Formula, Space group, System, Theory, Calculated electronic band gap [eV]
intermetallic Rh₃Pt₃Au₂Zn₄, "I4/mmm, #139", -1.6% [001] uniaxial strain, r²SCAN, 0.00